Computed values

| formula | space group | case | functional | remark | result | experiment |
|---|---|---|---|---|---|---|
| monoclinic ZrV₆Fe₂ | C2/m, no. 12 | - | r²SCAN | - | atomic volume 13 Å³/atom | - |
| LiSnS2 | R-3m | - | MS2 | - | N(E) within ~0.4 eV of EF 0.352 states/eV per atom | - |
| rhombohedral La₂Ru₃Ni | R3̄m, no. 166 | Hf_La center, site fraction 1/8 | HSE | - | substitution energy E_sub -0.1 eV | - |
| tetragonal ordered InP₀.₅As₀.₂₅Sb₀.₂₅ | P4̄m2, no. 115 | neutral P_Sb center, supercell size: 32 atoms, reference: pure elements | vdW-DF-cx | doubtful: it includes the strain energy of another functional's geometry | energy of formation -0.5 eV | - |
| La2RhSe | R-3m | (11-20) surface, 8.2 Å film | GGA-PBEsol | - | surface energy per unit area 1.0 J/m2 | - |
| rhombohedral TiMo₄ | R3̄m, no. 166 | - | PET-OMat-S (machine-learned potential) | - | atomic volume 16 Å³/atom | - |
| cubic Th₃Sb₄ | I4̄3d, no. 220 | Te_Sb center, site fraction 1/16 | HSE | doubtful: it includes the strain energy of another functional's geometry | substitution energy E_sub -0.3 eV | - |
| HfCoNiIn | F-43m | (110) surface, 6.6 Å film | GGA-PBEsol | - | total magnetic moment per atom 0.0 Bohr magnetons per atom | - |
| hexagonal La₃Au₂Ag₃ | P6̄2m, no. 189 | - | PET-MAD-S 1.6 (machine-learned potential) | - | C44 23.54 GPa; Poisson's ratio νH in the Hill approximation 0.347; longitudinal sound velocity vl (polycrystalline) 3.089 km/s; polycrystalline transverse sound velocity 1.493 km/s; Debye temperature (elastic) 169.5 K | - |
| TiMnSb | P4/nmm | - | MS-PBEl | - | N(E) within ~0.2 eV of EF 0.520 states/eV per atom | - |
| ZrSe₂Cl₂ | - | sheet | TPSS | - | IP 5.9 eV | - |
| trigonal Ti₃TaSn₂ | P3̄m1, no. 164 | (101̄0) surface plane, 4.0 Å thick | r²SCAN+SOC | - | calculated E_gap 0.0 eV | - |
| orthorhombic HfTi₂B₄ | Immm, no. 71 | Zr_Ti center, site fraction 1/10 | r²SCAN+SOC | - | N(E) within ~0.4 eV of EF 0.345 states/eV per atom | - |
| cubic Ti₆TlSnC₂ | Fm3̄m, no. 225 | - | r²SCAN | - | compression modulus 158 GPa | - |
| MgCd2S2Te | P3m1 | (11-20) surface, 4.2 Å film | PBEsol+D3 | - | IP 5.9 eV | - |
| tetragonal Hf₂Ti₂CN₃ | P4/mmm, no. 123 | O_C center, site fraction 1/4 | r²SCAN | - | substitution energy E_sub -3.6 eV | - |
| tetragonal KSb₄F₁₃ | I4̄, no. 82 | neutral V_F center (site 3 of 4), 36-atom host supercell | DD-r²SCANH | - | calculated electronic gap between occupied and empty levels 4.513 eV; M_tot per cell 1 Bohr magnetons; largest on-site spin moment 0.145 Bohr magnetons | - |
| sphalerite ZnSe | - | - | r²SCAN | - | cell length a 5.665 Å | a = 5.66 Å (cF8) |
| monoclinic Ti₃Te₄ | C2/m, no. 12 | (1 1 0) surface plane, 7.1 Å thick | r²SCAN+SOC | doubtful: it includes the strain energy of another functional's geometry | surface energy per unit area 0.7 J/m2 | - |
| tetragonal Ti₂Co₂Cu | P4/mbm, no. 127 | (1 0 0) surface plane, 10.0 Å thick | GGA-PBEsol | - | work function φ 4.0 eV | - |
| orthorhombic FeB₄ | - | Al_B center (6-fold site), site fraction 1/32 | GGA-PBEsol | - | N(E) within ~0.4 eV of EF 0.352 states/eV per atom | - |
| rhombohedral BeHgS₂ | R3m, no. 160 | (112̄0) surface plane, 5.6 Å thick | LDA+SOC | doubtful: it includes the strain energy of another functional's geometry | surface energy per unit area 0.4 J/m2 | - |
| TaRh5Ga4 | P4/mmm | (110) surface, 4.1 Å film | r²SCAN+SOC | - | N(E) within ~0.2 eV of EF 0.460 states/eV per atom | - |
| Sr3Ir2Ga4 | C2/m | - | r²SCAN | - | atomic volume 24 Å³/atom | - |